Computed values

We ran r2SCAN+rVV10 with HSE06 band edges on a native Se interstitial in ordered Mg0.75Hg0.25Se (Pmn21, no. 31) (remark: further charges may be stable) and found that its ε(2+/0) − E_v is 0.50 eV, its E_c − ε(2+/0) is 2.07 eV, its ε(0/2−) − E_v is 2.53 eV and its E_c − ε(0/2−) is 0.04 eV.